conversion of surface-bound CO to surface C and surface O on molybdenum (110) already carrying 7.1 CO per square nanometre, in-plane cell area 1.12 nm²
functional: harmonic transition-state theory on RPBE//rev-vdW-DF2
remark: the barrier may be too high, as the path starts above the reactants' lowest state
log10 k_fwd (s⁻¹) at 200 °C: -2.6
log10 k_fwd (s⁻¹) at 300 °C: -0.1
log10 k_fwd (s⁻¹) at 400 °C: 1.7

reaction Ru(chd)(CO)2* → Ru(CO)2* + chd* on Ru(10-15), chd: 1,3-cyclohexadiene
functional: harmonic transition-state theory on r2SCAN+rVV10//rev-vdW-DF2
remark: the same calculation in rev-vdW-DF2 missed its lab check on barriers; the barrier may be far too high, as the path may not begin at the reactant's lowest pose
log10 k_fwd (s⁻¹) at 200 °C: 4.8
log10 k_fwd (s⁻¹) at 300 °C: 6.4
log10 k_fwd (s⁻¹) at 400 °C: 7.5
log10(k_rev/s⁻¹) at 300 °C, per site at unit coverages: 3.4

reaction Ir(cod)* + O* → Ir* + cyclo[CH(O)CH2CH2CHCHCH2CH2CH]* on Ir(211), cod: 1,5-cyclooctadiene
functional: harmonic transition-state theory on r2SCAN+rVV10//rev-vdW-DF2
remark: the same calculation in rev-vdW-DF2 missed its lab check on barriers; a much lower path may exist; only an estimate, as no saddle converged; further bonds break past the saddle
log10(kf/s⁻¹) at 200 °C, per site at unit coverages: -27.1
log10(kf/s⁻¹) at 300 °C, per site at unit coverages: -20.1
log10(kf/s⁻¹) at 400 °C, per site at unit coverages: -15.2
log10(k_rev/s⁻¹) at 300 °C, per site at unit coverages: -8.9

reaction Rh(acac)(cod)* → Rh(cyclo[CH2CH2CHCHCH2CHCHCH])(acac)* + H* on Rh(111) precovered with 10.2 H per nm², 1.57 nm² cell, acac: acetylacetonate, cod: 1,5-cyclooctadiene
functional: harmonic transition-state theory on RPBE//rev-vdW-DF2
remark: may be too fast, as any rise to the separated fragments isn't counted; the reactant is unbound in this method, so this means little
log10 k_fwd (s⁻¹) at 200 °C: 0.9
log10 k_fwd (s⁻¹) at 300 °C: 2.9
log10 k_fwd (s⁻¹) at 400 °C: 4.4